Calculated properties

Within HSE06 hybrid DFT, a Zn_{In} center in HfAu2In (Fm-3m) (on 1 of 8 sublattice sites) is found to have a density of states within about 0.4 eV of the Fermi energy of 0.224 states/eV per atom.
Within r2SCAN meta-GGA, BaSr3In2Ga2O10 (P1) (remark: doubtful) is found to have a harmonic average of the effective mass of holes over crystal directions of 0.723 mₑ.
GdCuIn (P-62m) was studied in r2SCAN meta-GGA (remark: doubtful: it relaxed to a cell whose proportions differ from the given one's by over 8%), where its total magnetic moment per atom equals 2.6 μ_B/atom.
Within PET-OMAD-S (machine-learned potential), Zr8CN2 (C2/m) is found to have a polycrystalline shear modulus in the Voigt-Reuss-Hill approximation of 63.87 GPa, an E_Hill of 164.2 GPa, a Poisson's ratio (Hill) of 0.285, a longitudinal sound velocity v_l (polycrystalline) of 5.637 km s⁻¹, a transverse elastic wave velocity in the polycrystal of 3.090 km s⁻¹ and a Θ_D (elastic) of 396.0 K.